Simulation summary

La2IrZn3 in Cm by r2SCAN -> N(EF) with SOC 0.56 per eV per atom, spin-orbit-corrected cohesive energy E_coh 3.59 eV/atom
Na2CdSi2S6 in #9 by r2SCAN -> hole effective mass along the b axis 2.0 m0, hole effective mass at 5° from the c axis 2.4 m0, mh at 5° to the (100) plane normal 4.1 m0
CoNi2Ga6 in #164 by r2SCAN -> shear modulus 42.6 GPa, E-modulus 114 GPa, transverse contraction ratio 0.34, mass per unit volume 7.42 g/cm^3, incompressibility K 122 GPa, universal anisotropy index A^U 0.09
Sr2Ca2Bi2O in #139 by HSE06 -> computed energy gap 1.32 eV
CaAg2AlS4 in #121 by r2SCAN -> bandwidth of hyperbolic dispersion 0.00 eV, average imaginary part of the interband relative permittivity (800–2500 nm) 3.5
Sr2Rh3PtBi4 in #115 by r²SCAN+rVV10 -> resistivity × MFP, worst axis 44.8 ×10⁻¹⁶ Ω m²
CaAu2Ga2 in I4/mmm by r2SCAN -> N(EF) with SOC 0.41 per eV per atom
Rb2LiPuF6 in #225 by r²SCAN+U -> Li–F nearest-neighbor distance 2.07 angstrom, Pu–F nearest-neighbor distance 2.28 angstrom, Rb–F nearest-neighbor distance 3.08 angstrom
Sr2Ni4GeSi in #164 by r2SCAN -> bandwidth of hyperbolic dispersion 0.91 eV, average imaginary part of the interband relative permittivity (800–2500 nm) 7.1
Bi12RuO20 in #197 by HSE06 -> computed Eg (direct) 2.08 eV, computed SOC-corrected band gap 1.76 eV, computed direct gap Eg,dir with spin-orbit coupling included 1.78 eV
Cd5(AsO4)3Cl in #176 by r²SCAN+SOC -> valence-band spin splitting 0.00 meV, valence-band spin-splitting strength αv 0.00 eV Å, spin-orbit-induced spin splitting in the conduction band 0.00 meV, CB spin-splitting coefficient α 0.00 eV Å
NaPF6·H2O in Pnna by HSE06 -> computed energy gap 8.68 eV
LaPd9Zn3 in C2/m by r2SCAN -> average Bader volume per La atom 19.9 Å3, average Bader volume per Pd atom 17.1 Å3, average Bader volume per Zn atom 11.5 Å3
tetragonal LaPt2Ge2 by r2SCAN -> reflectance dip wavelength 530 nm, dip reflectivity R_dip 40 %
La2ScPt4Ga3 in #115 by r2SCAN -> N(EF) with SOC 0.58 per eV per atom
NaSn3SbTe5 in #160 by r²SCAN+rVV10 -> heat of formation -0.38 eV/atom